DFT-r2SCAN predicts that a neutral As vacancy (site 5 of 7) in In6AlAs7 (P1) (28-atom cell) has a mean radial shift ⟨Δr⟩ of the defect's first neighbours (negative if inward) of -0.230 Å and a largest host-atom relaxation distance of 0.689 Å.
SCAN predicts that the (110) facet of coloradoite (mercuric telluride) (d_slab = 11.8 Å) (remark: doubtful: it includes the strain energy of another functional's geometry) has a surface energy per unit area of 0.15 J m-2.
revTPSS predicts that the (11-20) facet of ScGaMgO4 (R3m) (d_slab = 5.0 Å) has an ionisation energy of 5.63 eV.
DFT-PBE predicts that AgCuAl2O4 (P-6m2) has a computed direct band gap of 1.831 eV.
GLLB-SC gives the (11-20) facet of gallium(III) nitride (GaN) (d_slab = 11.1 Å) a computed VBM–CBM gap of 3.38 eV. Measurements on bulk GaN (P63mc) find a band gap of 3.39 eV (300 K).
DFT (LDA) gives a 2D slab of Ga3SeS2 an ionisation energy of 5.88 eV.
DFT-PBE predicts that Cd2AsCl (P3m1) has a bulk modulus B of 25 GPa.
DFT-r2SCAN predicts that neutral Cu at an interstitial site (Cu_{i}) in GeSi5C6 (P3m1) (48-atom cell, μ_i = μ_i(pure element)) has a formation energy E_f of 6.09 eV.